First-principles data

At the SOGGA level, Y2Co2CPb2 [C2/m, #12] (remark: doubtful: it includes the strain energy of another functional's geometry) shows a ΔHf of -0.30 eV/atom.
At the HSE level, ordered Nb0.8Ta0.2W [P4/mmm, #123] (remark: doubtful: it includes the strain energy of another functional's geometry) shows a ΔHf of -0.06 eV/atom.
At the AM05 level, PdNi2Al [P4/mmm, #123] (remark: doubtful: it includes the strain energy of another functional's geometry) shows a ΔHf of -0.46 eV/atom.
According to r2SCAN-L, ordered Pt3In0.5Al0.5 [P4/mmm, #123] has a ΔHf of -0.52 eV/atom.